Computed values

Compound  Space group  System  Theory  Remark  Result
Cs2Te2  Pbam  -  r2SCAN+rVV10 with HSE06 band edges  -  p-type doping limit above the VBM -0.74 eV
Li2PtH6  Fm-3m  missing H atom  HSE06  -  transition level ε(1+/0) measured from the VBM 2.62 eV; transition level ε(1+/0) measured down from the CBM 1.27 eV; transition level ε(0/1-) measured from the VBM 3.00 eV; transition level ε(0/1-) measured down from the CBM 0.89 eV
Mg2HgS3  Fdd2  S self-interstitial, in the growth regime where the defect forms most readily  r2SCAN with HSE06 band edges  further charges may be stable  formation energy at the VBM for charge state +2 -0.32 eV; formation energy at the VBM for charge state +1 0.56 eV; formation energy at the VBM for charge state 0 1.28 eV; formation energy at the VBM for charge state -2 6.93 eV
(20-1)-oriented Ca3Au2Ga4 surface  C2/m  terminated by a half layer of Ca over Au  r2SCAN  -  work function 3.24 eV
TiSn7O16  Immm  missing Ti atom, in the growth regime where the defect forms most readily  r2SCAN with HSE06 band edges  -  formation energy with the Fermi level at midgap 8.59 eV
C2H10Ce2F10N2  C2/c  neutral missing F atom, 8f site at (0.18, 0.18, 1.0), F-rich conditions  r2SCAN+rVV10  -  formation energy E_f 2.37 eV
CuNb3O8  P2_1/c  -  r2SCAN with HSE06 band edges  only lower bounds  p-type doping limit above the VBM 0.02 eV; E_C − E_F at the n-type dopability limit 1.19 eV
(103)-oriented Ba3Fe2O6 surface  I4/mmm  terminated by Ba over O  r2SCAN+U  -  magnetic moment within the atomic spheres of the uppermost Fe atoms 3.61 Bohr magnetons
ordered AgGa0.5Al0.5S2  I-4  Cr substitutional on Ga  r2SCAN with HSE06 band edges  -  zero-phonon line (ZPL) for electron capture at q = +1 1.81 eV; E_rel (e⁻ capture at q = +1) 0.35 eV; ⟨ħω⟩ (e⁻ capture, initial q = +1) 38 meV; lower bound on the Huang–Rhys factor S for electron capture in charge state +1 9.2; classical barrier for nonradiative electron capture in the +1 charge state 1.53 eV; PL peak position for radiative electron capture by the +1 charge state 1.46 eV
K2Na3SiP3  Pnma  -  r2SCAN+rVV10  -  shortest Si–P bond length 2.17 angstrom; shortest Na–P bond length 2.90 angstrom; shortest K–P bond length 3.23 angstrom
post-perovskite CaIrO3  -  dilute Co dopant  r2SCAN  it replaces Ir; with a chemical potential of -0.12 eV for the replaced atom  solution energy E_sol (elemental solute reference) -0.86 eV
La(CN2)Cl  P21/m  S on N's site, site 2e at 0.12 0.25 0.88  r2SCAN with HSE06 band edges  -  PL FWHM (300 K, hole capture, initial charge -1) 0.72 eV
(001)-oriented tetragonal Mg2TiO4 surface  -  terminated by a half layer of Mg over O  r2SCAN  -  energy of occupied surface states above the valence band maximum 0.39 eV; scalar surface stress ½ Tr f (positive if tensile) 0.6 N/m
CaCuN  P4_2/mmc  Ho substitutional on Ca, in the growth regime where the defect forms most readily  r2SCAN with HSE06 band edges  further charges may be stable  formation energy at the VBM for charge state +1 -0.19 eV; formation energy at the VBM for charge state 0 1.18 eV
ordered SiSe0.5S1.5  Cm  P substitutional on Si  HSE06  -  transition level ε(1+/0) measured from the VBM 1.89 eV; transition level ε(1+/0) measured down from the CBM 1.60 eV; transition level ε(0/1-) measured from the VBM 2.22 eV; transition level ε(0/1-) measured down from the CBM 1.27 eV
Dy2OS2  Pnma  O self-interstitial, in the growth regime where the defect forms most readily  r2SCAN with HSE06 band edges  further charges may be stable  formation energy at the VBM for charge state 0 1.34 eV; formation energy at the VBM for charge state -2 5.54 eV